{"formula": "orthorhombic Sb₂Se₃", "case": "W interstitial (Wᵢ)", "xc": "r2SCAN+rVV10", "remark": "this charge state isn't settled", "distance from the W atom to its nearest neighbour, Se (charge -4) [Å]": 2.58}
{"formula": "MgZn₇Se₈", "sg": "F4̄3m", "case": "W-for-Zn substitution (W_Zn), ordered-alloy cell, site 4b, Se coordination number 4, mean interatomic distance to these Se atoms 2.47 Å", "xc": "DD-RSH-CAM", "distance from the W atom to its nearest neighbour, Se (charge +2) [Å]": 2.43, "displacement of the W atom from the lattice site (charge +2) [Å]": 0.03, "distance from the W atom to its nearest neighbour, Se (charge +1) [Å]": 2.49, "displacement of the W atom from the lattice site (charge +1) [Å]": 0.17, "distance from the W atom to its nearest neighbour, Se (charge 0) [Å]": 2.53, "displacement of the W atom from the lattice site (charge 0) [Å]": 0.06}